Calculated properties

Task: estimate the PBEsol result for KBiHf2O6 (space group No. 25) (at 7.5 GPa).
Answer: longest K bond length in the first coordination shell 3.495 Å and change in cell volume -4.468 %

Task: estimate the LDA result for Mg2GeSiN4 (space group Pc) (+3% shear strain between [100] and [010]).
Answer: electron effective mass 0.31 m0

Task: estimate the HSE06 result for Ba2ZrTiO6 (space group No. 225).
Answer: calculated lowest direct bandgap 3.920 eV

Q: What does PET-OMat-S (machine-learned potential) give for tungsten mononitride (WN) (space group No. 186)?
A: The ΔE_f is -0.17 eV atom⁻¹.
As measured, WN (phase not stated) has a formation enthalpy of -24 kJ/mol, or -0.124 eV/atom.

Q: What does PBEsol give for GaAlP2 (space group R3m) (-2.4% biaxial strain in the (0001) plane)?
A: The strain energy per atom is 14.88 meV/atom and the avg. in-plane stress (+ = tension) is -4.958 GPa.

Q: What does rev-vdW-DF2 give for Al3B3N5P (space group Amm2)?
A: The lattice parameter a is 6.174 Å, the lattice parameter b is 2.730 Å, the unit-cell parameter c is 16.28 Å, the density is 2.595 g/cm³ and the average nearest-neighbour interatomic distance is 1.609 Å.

Q: What does HSE06 give for SnPt2S6 (space group No. 164)?
A: The calculated lowest direct bandgap is 1.704 eV.

Task: estimate the PBEsol result for Y2MnNiPb2 (space group P-4m2).
Answer: volume 22.3 Å³ per atom

Q: What does PBEsol give for HfZr2O6 (space group No. 71) (at 1.5 GPa)?
A: The lattice parameter a is 3.565 Å, the lattice parameter b is 5.042 Å, the unit-cell parameter c is 10.70 Å, the density is 7.893 g/cm³, the average nearest-neighbour interatomic distance is 2.176 Å and the minimum first-shell coordination distance d_min of Zr is 2.187 Å.

Task: estimate the LDA result for Ge3Si (space group No. 156).
Answer: volume 21.6 Å³ per atom

Q: What does rev-vdW-DF2 give for Ge2BiSbTe5 (space group No. 160) (-1.5% biaxial strain in the (0001) plane, other dimensions held)?
A: The strain energy per atom is 4.620 meV/atom and the avg. in-plane stress (+ = tension) is -1.464 GPa.

Task: estimate the PBEsol result for SnSiGe2 (space group No. 122).
Answer: lowest q = 0 optical phonon frequency ν_opt (minus sign if imaginary) 61.69 cm-1

Task: estimate the revPBE+D3 result for a 2D sheet of CaCdCl4 (+3% uniaxial strain in its plane, at right angles to a shortest lattice vector, other dimensions held).
Answer: IP 8.08 eV

Task: estimate the rev-vdW-DF2 result for PbGeS2 (space group No. 26) (-0.5% uniaxial strain along [100]).
Answer: electron effective mass 0.32 m0

Q: What does PBE give for Ti6GaPb (space group No. 200)?
A: The density of states N(E) averaged over approximately E_F ± 0.2 eV is 1.425 states/eV per atom, the spin polarization around the Fermi energy is 8.66 % and the maximum atom-resolved spin moment is 0.053 μ_B.

Q: What does SevenNet-l3i5 (machine-learned potential) give for PbSrRu2O6 (space group Imm2) (remark: without LO-TO splitting)?
A: The highest-frequency Γ mode without LO–TO splitting is 545 cm-1.

Q: What does PBE give for niobium(IV) oxide (NbO2) (space group No. 141) (at 6 GPa)?
A: The density of states N(E) averaged over approximately E_F ± 0.2 eV is 0.238 states/eV per atom and the relative enthalpy ΔH (vs. fluorite phase) is -123.8 meV/atom.

Task: estimate the PBEsol result for CuCo2BiO4 (space group No. 12) (at 20 GPa).
Answer: volume 10.2 Å³ per atom

Q: What does SCC-DFTB (tight binding) give for open-framework elemental silicon (Si24)?
A: The G_VRH is 49.57 GPa, the Young's modulus E in the Hill approximation is 124.5 GPa, the Hill-averaged Poisson ratio is 0.256, the empirically estimated Vickers hardness is 7.485 GPa and the longitudinal acoustic velocity (polycrystalline average) is 8.444 km/s.
In the lab, Si (Fd-3m) shows a shear modulus of 64.5 GPa, a Young's modulus of 160 GPa (298 K), a microindentation hardness of 1150 kgf/mm² and a longitudinal speed of sound of 8600 m/s, or 8.6 km/s. In the lab, Si (amorphous) shows a Poisson's ratio of 0.22 (298 K).

Q: What does SCAN give for EuSrSeTe (space group R3m) (remark: doubtful)?
A: The density of states N(E) averaged over approximately E_F ± 0.2 eV is 0.272 states/eV per atom and the spin polarization around the Fermi energy is 94.09 %.

Task: estimate the MACE-MPA-0 (machine-learned potential) result for Zr3HfO8 (space group No. 115) (+2.25% biaxial strain in the (001) plane, other dimensions held).
Answer: lowest q = 0 optical phonon frequency ν_opt (minus sign if imaginary) -75.28 cm-1

Task: estimate the WC result for Mo2CuNiAl8 (space group No. 123) (-3.6% biaxial strain in the (100) plane).
Answer: density of states N(E) averaged over approximately E_F ± 0.4 eV 0.212 states/eV per atom

Q: What does LAK give for Ba2ZrTaO6 (space group No. 123) (remark: doubtful: it includes the strain energy of another functional's geometry)?
A: The ΔE_f is -3.39 eV atom⁻¹.

Task: estimate the PBEsol result for La2CoCuSb4 (space group P-4m2).
Answer: lattice parameter a 4.385 Å, unit-cell parameter c 9.894 Å, density 7.746 g/cm³ and average nearest-neighbour interatomic distance 2.870 Å